First-principles data

crystal	case	theory	remark	result
TaI$_5$* → TaI$_4$* + I* on the Si-terminated TaSi$_2$(10$\bar{1}$2) surface	-	optB88-vdW//rev-vdW-DF2	the same calculation in rev-vdW-DF2 missed its lab check; the saddle has no imaginary mode on a rigid slab; the saddle is mainly another motion than the bond's breaking; further bonds break past the saddle	intrinsic activation energy of the surface step, from the adsorbed reactant 0.12 eV; E$_{TS}$ relative to the gas-phase reactant -2.49 eV
bare TiN(100) surface	reaction benzaldehyde → C7H6O* (in which its C bonds to the surface's N), 1.16 nm² cell, gas at 10 Pa	transition-state theory on r²SCAN+rVV10	this method missed its lab check on sticking probabilities; the product can fall back, so it assumes a further step that takes 1 s	log10(net TOF / s⁻¹) at 150 °C, without competing reactions -11.1; log10(net TOF / s⁻¹) at 250 °C, without competing reactions -9.0; log10(net TOF / s⁻¹) at 350 °C, without competing reactions -7.6; log10(net TOF / s⁻¹) at 450 °C, without competing reactions -6.6
Si(100)-2×1 surface saturated with H–Si–Si–OH dimers, all oriented the same way within a row	C atom (in C2HF3O2; bonded to 3 F and C) of reacted CF3COOH (inserted into a surface Si-Si bond), coverage 0.85 per nm²	HSE06 ΔSCF on r²SCAN+rVV10 geometries	other products may be lower; less sure, as electrons probably drifted into a level that the hole pulls down	C 1s core-electron binding energy (CEBE) from the adsorbate-free substrate's vacuum level on a scale anchored to one measured line 296.87 eV
Si adatom on Ni/Si-terminated fluorite NiSi2(331)	ideal cut, lowest-energy termination	r²SCAN + transition-state theory with r²SCAN vibrations	this method missed its lab check on pure metals' adatoms; this ideal face wouldn't be stable in equilibrium	log10[D$_d$ (cm²/s)] along [$\bar{1}$10] at T = 300 °C -8.6
bare Mo(110) slab	surface Mo atom (bonded to 14 Mo; 2.1 Å below the surface's top heavy atom; one of 16 alike)	r²SCAN on r²SCAN+rVV10 geometries	-	Mo Bader charge (ground state) 0.07 e; q$_{Bader}$(Mo) with the core hole (hole charge included) -0.44 e
HfO$_2$ (amorphous, 6.7 surface OH per nm²)	Zr atom (bonded to 4 N, and to O of the surface) of intact adsorbed Zr(NMe2)4, coverage 0.84 per nm²	r²SCAN on r²SCAN+rVV10 geometries	one small patch, and a learned potential made the glass; at best metastable, as a reacted form is lower; a bond of the surface opens	Zr Bader charge (ground state) 2.42 e; q$_{Bader}$(Zr) with the core hole (hole charge included) 2.34 e; number of electrons gained by the adsorbate on core-hole formation from Bader analysis, which overestimates the charge transfer 0.19
c-indium sesquioxide	P substitutional on O, charge +1	r²SCAN	such values missed their lab check, which had only other elements	initial-state In 3d core-level binding energy shift relative to the pristine crystal for an atom 2.3 Å from the defect center 0.65 eV; initial-state ΔE$_B$(In 3d), defective minus perfect crystal, for a single atom 2.5 Å from the defect centre (lower signed value of 2 site types there) 0.28 eV; initial-state In 3d core-level binding energy shift relative to the pristine crystal for an atom 2.5 Å from the defect center (higher value of 2 inequivalent site types at that distance) 0.40 eV; In 3d E$_B$(defective) − E$_B$(pristine), initial state only, single atom, 3rd highest value of 3 kinds of site at 3.3 Å from the defect centre 0.34 eV; initial-state In 3d core-level binding energy shift relative to the pristine crystal for an atom 3.3 Å from the defect center (2nd highest value among 3 inequivalent site types at that distance) 0.41 eV; indium 3d initial-state core-level shift (CLS) in binding energy with respect to the pristine crystal, for the one atom with the highest value among 3 inequivalent types 3.3 Å from the center of the defect 0.77 eV
reaction Al(iPr-amd)(CH3)2* → Al(iPr-amd)(CH3)* + CH3* on Al/Co-terminated CoAl(110)	iPr-amd: N,N'-diisopropylacetamidinate	RPBE//rev-vdW-DF2	-	E$_{TS}$ relative to the gas-phase reactant 1.34 eV